Calculated properties

vdW-DF2 gives the (001) surface of CrBr2 in P42/mnm (5.6 Å film) a largest spin moment on one atom of 3.886 μB.
PBEsol predicts that Mn2Ta2O7 in C2/m (remark: not the ground state) has a formation energy of -2.3 eV/atom.
r2SCAN gives MnIn in P4/mmm (remark: doubtful) a volume of 19 Å³/atom.
HSE06 predicts that a tetragonal BaPdSi₃(100) slab in I4mm (8.7 Å slab) (remark: doubtful: it includes the strain energy of another functional's geometry) has a surface energy of 0.8 J/m2.
MACE-MPA-0 (machine-learned potential) gives Zn_Al in orthorhombic NiCu₅Al₂ in Fddd (on 1 of 8 sublattice sites) a substitution energy of 0.6 eV.
LDA gives monoclinic NbVO₅ in P2₁/m a hole mass (harmonic mean over directions) of 2.067 m_e.
HSEsol predicts that neutral Ptᵢ in rhombohedral Ca₄Pt₃ in R3̄m (28 atoms/cell) has a density of states within about 0.4 eV of the Fermi level of 0.264 states/eV per atom.
HSE06 predicts that a tetragonal Sc₅Co₄Sn(110) slab in P4/mmm (6.5 Å slab) (remark: doubtful) has a spin polarisation near the Fermi level of -9.59 % and a largest spin moment on one atom of 1.639 μB.
PBEsol predicts that orthorhombic BaCuSnSb in Cmcm (remark: without LO-TO splitting) has a highest zone-center phonon of 178 cm-1.
MEAM (force field) predicts that the (001) surface of Co2Ni in I41/amd (5.2 Å film) has a surface energy of 2.0 J/m2.
r2SCAN gives hexagonal Ca₆NiSb₂ in P6̄2m a lattice constant a of 8.298 Å, a lattice constant c of 4.472 Å, a density of 3.379 g/cm³, a mean distance to the nearest neighbour of 3.172 Å and a shortest distance between two atoms of 3.010 Å.
HSE06 gives tetragonal Y₂Pt₃PdGa₄ in P4̄m2 a density of states within about 0.4 eV of the Fermi level of 0.453 states/eV per atom.
PBEsol gives Ti3MnFe2 in P4/mmm a formation energy of -0.4 eV/atom.
r²SCAN-L gives a slab model of the (100) surface of TiVAl₂ (t_film ≈ 8 Å, surface ∥ parent {110}_tet) a theoretical band gap of 0.0 eV.
HSE06 predicts that a tetragonal Mg₃Sc₄Hf(110) slab in P4/mmm (6.8 Å slab) has a density of states within about 0.2 eV of the Fermi level of 0.859 states/eV per atom.
r2SCAN gives a (100) film of Ta8Pd (about 10 Å thick, with V for the outermost Ta) a magnetic moment of 0.8 μB/atom.
HSE06 gives a rhombohedral Ca₃La₂(112̄0) slab in R3̄m (3.7 Å slab) a density of states within about 0.2 eV of the Fermi level of 1.350 states/eV per atom.
PBEsol predicts that CoCu2Al2 in I4mm has a magnetic moment of 0.1 μB/atom.
r²SCAN+D3(BJ) gives neutral V_Ga (site 4 of 5) in orthorhombic Ga₅AlP₃Sb₃ in Pmm2 (24 atoms/cell) (remark: doubtful: the moment doesn't fit the electron count, so bands are partly filled on this k-mesh) a theoretical widest gap near the Fermi level of 0.526 eV and a theoretical gap between filled and empty levels of 0.000 eV.
r²SCAN+D3(BJ)-ATM predicts that the (11-20) surface of VTlF2 in R-3m (8.2 Å film) (remark: doubtful: it includes the strain energy of another functional's geometry) has a surface energy of 0.7 J/m2.
r2SCAN gives InGaAl2P2As2 in Cm a volume of 23 Å³/atom.
TASK predicts that a neutral As interstitial in CaNi2SiAs in I4mm (25-atom cell) has a density of states within about 0.4 eV of the Fermi level of 0.410 states/eV per atom.
PBEsol gives Bi_Ag in tetragonal Co₂AgS₄ in I4₁/amd (on 1 of 4 sublattice sites) a substitution energy of 0.7 eV.
HSE06 gives neutral V_Zr (site 2 of 3) in trigonal Zr₃CrAl₂C₂ in P3m1 (32 atoms/cell) a density of states within about 0.4 eV of the Fermi level of 0.362 states/eV per atom, a spin polarisation near the Fermi level of -11.33 %, a net spin moment of the cell of 10.04 μB and a largest spin moment on one atom of 2.646 μB.
PBEsol predicts that Hf6Nb6SnSi3 in R-3 has a volume of 18 Å³/atom.
SOGGA predicts that GdBi in Fm-3m has a largest spin moment on one atom of 6.783 μB.
PBEsol predicts that the (110) surface of Fe2AlSi in P4/mmm (15.7 Å film) has a work function of 4.9 eV.
r2SCAN predicts that orthorhombic BaCaCdAs₂ in Cmc2₁ has a formation energy of -1.2 eV/atom.
LDA predicts that neutral V_Si in cubic TiSiO₄ (titanium orthosilicate) in F4̄3m (24 atoms/cell) has a net spin moment of the cell of 4 μB and a largest spin moment on one atom of 0.521 μB.
r2SCAN predicts that MgHgTeSe in Pm has a bulk modulus of 43 GPa.
PBEsol+SOC predicts that trigonal Li₃CeAs₂ in P3̄m1 has a density of states within about 0.4 eV of the Fermi level of 1.247 states/eV per atom, a largest spin moment on one atom of 0.768 μB and a largest orbital moment on one atom, in size of 0.690 μB.
r2SCAN predicts that a slab model of the (112̄0) surface of PdSnSe₂ (approximately 8 Å thick, indexed in the ordered unit cell, with Fe on the outermost Sn sites) has a work function of 5.3 eV.